{"compound": "(10-14) surface of MgCl2", "system": "ligand transfer Cl* + Hacac → acac* + HCl, which hands acac to a top Mg atom (originally bonded to 5 Cl), 1.56 nm^2 surface supercell", "method": "r²SCAN+rVV10", "remark": "the saddle may be that of another motion", "Bader charge of the reacting Cl atom at the transition state [e]": -0.34, "Bader charge of the reacting H atom at the transition state [e]": 0.34, "Bader charge of the reacting O atom at the transition state [e]": -1.33}
{"compound": "Ru(0001) with 6.0×10¹⁴ cm⁻² Cl adsorbed on the terrace", "system": "etch step *RuOCl2 + *Cl → RuOCl3(g) (the Ru is an adatom, and takes Cl from the terrace), 1.01 nm^2 surface supercell", "method": "r²SCAN+rVV10", "remark": "a structure isn't fully relaxed", "Bader charge of the reacting Cl atom at the transition state [e]": -0.46}
{"compound": "W(110) with 0.9 Cl per nm² on its terrace", "system": "etch step *WCl + *Cl → WCl2(g) (the W is an adatom, and takes Cl from the terrace), 1.13 nm² cell", "method": "r²SCAN+rVV10", "Bader charge of the reacting Cl atom at the transition state [e]": -0.66}